Crystal & Symmetry & Method & Result \\
\hline
Na$_2$C$_2$O$_4$N$_8$·3H$_2$O & C2, No. 5 & DFT (r2SCAN) & average self-force constant of Na 52 N/m; average self-force constant of C 741 N/m; average self-force constant of O 453 N/m; average self-force constant of N 641 N/m; average self-force constant of H 277 N/m \\
Mn$_3$In$_2$Cl$_8$ & C2/m, No. 12 & r²SCAN+U+rVV10 & average self-force constant of Mn 86 N/m; average self-force constant of In 24 N/m; average self-force constant of Cl 57 N/m \\
bulk Janus 3R-MoSeS & - & r²SCAN+rVV10 & average self-force constant of Mo 382 N/m; average self-force constant of Se 198 N/m; average self-force constant of S 199 N/m \\
Sc$_7$BCl$_{12}$ & R3, No. 146 & DFT (r2SCAN) & average self-force constant of Sc 142 N/m; average self-force constant of B 153 N/m; average self-force constant of Cl 77 N/m \\
half-Heusler TiNiSb & - & DFT (r2SCAN) & average self-force constant of Ti 114 N/m; average self-force constant of Ni 106 N/m; average self-force constant of Sb 172 N/m \\
PrNi$_2$ & Fd-3m, No. 227 & DFT (r2SCAN) & average self-force constant of Pr 107 N/m; average self-force constant of Ni 86 N/m \\
Ba$_4$AgCuO$_6$ & Cmcm, No. 63 & DFT (r2SCAN) & average self-force constant of Ag 156 N/m; average self-force constant of Ba 103 N/m; average self-force constant of Cu 362 N/m; average self-force constant of O 119 N/m \\
AuI & P4$_2$/ncm, No. 138 & r²SCAN+rVV10 & average self-force constant of Au 88 N/m; average self-force constant of I 86 N/m \\
LiGaBr$_4$ & P2$_1$/c, No. 14 & r²SCAN+rVV10 & average self-force constant of Li 20 N/m; average self-force constant of Ga 197 N/m; average self-force constant of Br 77 N/m \\
orthorhombic ZnSiN2 & Pna21 & DFT (r2SCAN) & average self-force constant of Zn 166 N/m; average self-force constant of Si 552 N/m; average self-force constant of N 378 N/m \\
ErSF & P4/nmm, No. 129 & DFT (r2SCAN) & average self-force constant of Er 160 N/m; average self-force constant of S 143 N/m; average self-force constant of F 96 N/m \\
YAB (YAl$_3$(BO$_3$)$_4$) & R32, No. 155 & DFT (r2SCAN) & average self-force constant of Y 212 N/m; average self-force constant of Al 319 N/m; average self-force constant of B 644 N/m; average self-force constant of O 380 N/m \\
ZnTiF$_6$ & R-3, No. 148 & DFT (r2SCAN) & average self-force constant of Zn 169 N/m; average self-force constant of Ti 491 N/m; average self-force constant of F 134 N/m \\
SrCu$_2$(BO$_3$)$_2$ & I-42m, No. 121 & DFT (r2SCAN) & average self-force constant of Sr 100 N/m; average self-force constant of Cu 255 N/m; average self-force constant of B 625 N/m; average self-force constant of O 331 N/m \\
CoInCrS3 & P21/m & DFT (r2SCAN) & average self-force constant of Co 153 N/m; average self-force constant of In 17 N/m; average self-force constant of Cr 158 N/m; average self-force constant of S 125 N/m \\
chalcopyrite BeSiAs$_2$ & - & DFT (r2SCAN) & average self-force constant of Be 132 N/m; average self-force constant of Si 227 N/m; average self-force constant of As 198 N/m \\